Calculated properties

Y-Pt-Ag-Sn compound Y2Pt3AgSn4 (P-4m2) by r2SCAN => states at the Fermi level per eV per atom of its element (Y 4d) 0.62, states at the Fermi level per eV per atom of its element (Pt 5d) 0.22, states at the Fermi level per eV per atom of its element (Ag 4d) 0.071, states at the Fermi level per eV per atom of its element (Sn 5s) 0.042, states at the Fermi level per eV per atom of its element (Sn 5p) 0.31
PdPtAl3 (P3m1) by r2SCAN => plasma frequency 5.58 eV, rms Fermi velocity 10.5 ×10⁵ m/s, resistivity times mean free path 16.8 ×10⁻¹⁶ Ω m², lowest plasma frequency 4.47 eV, highest plasma frequency 6.06 eV, resistivity times mean free path along best axis 14.2 ×10⁻¹⁶ Ω m²
Li4Am(BO3)2 (P4_2/mnm) by r2SCAN => site moments (Am) 6.14 μB
Mg-Zr-Nb compound MgZr2Nb (P4/mmm) by r2SCAN => interband ε2 (3 eV) 18, interband ε2 (5 eV) 9.7